DFT results

According to DFT-HSE06, a Bi-for-Mg substitution in MgAu2F8 (P2_1/c) (sublattice concentration 1/4) (remark: doubtful) has a computed widest gap near the Fermi level of 2.562 eV.
At the vdW-DF2 level, YFe2Ge2 (I4/mmm) shows a density of states within about 0.4 eV of the Fermi level of 0.962 states/eV per atom, a spin polarisation near the Fermi level of -32.37 % and a largest spin moment on one atom of 0.495 μB.
According to DFT-HSE06, the (010) surface of VNiGe (Pnma) (3.6 Å film) has a density of states within about 0.2 eV of the Fermi level of 0.342 states/eV per atom.
At the DFT-PBEsol level, the (010) surface of Cu3O2F2 (P21/c) (12.0 Å film) (remark: doubtful) shows a work function of 5.7 eV.
At the DFT-r2SCAN level, TaNb2Ge2 (P4/mbm) shows a reflectance at 589 nm of 55.05 %, a refractive index at 589 nm of 3.078, a refractive index at 193 nm of 2.700 and an extinction coefficient at 193 nm of 2.249.
At the DFT-HSE06 level, a Zn-for-In substitution in Mg7In (C2/m) (sublattice concentration 1/4) shows a substitution energy of 0.5 eV.
According to DFT-r2SCAN, a Nb-for-W substitution in WO3 (Pbcm) (sublattice concentration 1/8) has a computed widest gap near the Fermi level of 2.003 eV and a computed gap between filled and empty levels of 0.000 eV. In the lab, undoped WO3 (P21/c) shows a band gap of 2.6 eV (bulk).
At the AM05 level, a neutral Y-site vacancy in LiYPo2 (R-3m) (28-atom cell, chemical potentials of the pure elements) (remark: doubtful) shows a formation energy of 4.7 eV.